We ran RPBE on Ge9Sn in #44 (remark: doubtful) and found that its average DOS within approximately ±0.2 eV of the Fermi level is 0.041 states/eV per atom.
When layered perovskite Sr2RuO4 in I4/mmm (-2.4% biaxial strain in the (001) plane, other dimensions held) is calculated with GGA-PBE, the average DOS within approximately ±0.2 eV of the Fermi level is 0.429 states/eV per atom and the average in-plane normal stress (+ tensile, − compressive) is -10.09 GPa.
We ran PW91 on MoRe in #156 (P = 16 GPa) and found that its average DOS within approximately ±0.2 eV of the Fermi level is 1.091 states/eV per atom and its mean carrier speed at the Fermi energy is 3.895 10⁵ m/s.
When HfPdAl in F-43m (on the lattice of HfAuAl) is calculated with optB88-vdW, the average DOS within approximately ±0.2 eV of the Fermi level is 1.782 states/eV per atom and the mean carrier speed at the Fermi energy is 1.505 10⁵ m/s.